Cs2AgSbCl6 double perovskite (No. 225), +3% biaxial strain in the (001) plane by PBE+D3(BJ) → theoretical band-gap energy 1.09 eV
SiGe5Sb8 (Pm) by rSCAN (remark: doubtful: it includes the strain energy of another functional's geometry) → formation energy 0.28 eV per atom
La2CrO6 (No. 121), -1.5% biaxial strain in the (001) plane by GGA-PBE → out-of-plane strain normal to (001) 1.604 %
TaNbWC3 (No. 156), -1.5% biaxial strain in the (0001) plane by r²SCAN → volume 10.7 Å^3/atom